Simulation summary

1. BaCu2Te2 in Pnma, No. 62: r²SCAN (remark: doubtful: it includes the strain energy of another functional's geometry) energy of formation -0.86 eV/atom
2. Cd6SSe5 in P31m, No. 157: SevenNet-0 (machine-learned potential) energy of formation -0.63 eV/atom
3. SSb2Te2 in R-3m, No. 166, nanosheet, 1-layer slab: rVV10 energy of formation -0.14 eV/atom
4. Co2NiAl in I-4m2: mBEEF (remark: doubtful: it includes the strain energy of another functional's geometry) energy of formation -0.36 eV/atom
5. AlO3Ti in Pnma, No. 62: PBEsol energy of formation -2.93 eV/atom
6. CaYPt2 in P4/mmm: PBEsol energy of formation -1.02 eV/atom
7. beta′-Mg9Si5: AM05 (remark: doubtful: it includes the strain energy of another functional's geometry) energy of formation -0.11 eV/atom
8. Sc2HfB6 in P6/mmm: WC (remark: doubtful: it includes the strain energy of another functional's geometry) energy of formation -1.03 eV/atom
9. ordered SrMgSi0.5Sn0.5 in P21/m, No. 11: r2SCAN-L (remark: doubtful: it includes the strain energy of another functional's geometry) energy of formation -0.52 eV/atom
10. LaH2Cl in R-3m, sheet, 1 layer: rVV10 energy of formation -1.31 eV/atom
11. Fe2Ni3Cu in P4/mmm: HSE06 (remark: doubtful: it includes the strain energy of another functional's geometry) energy of formation -0.08 eV/atom
12. Br3CsPb in Cmcm, No. 63: r²SCAN energy of formation -1.61 eV/atom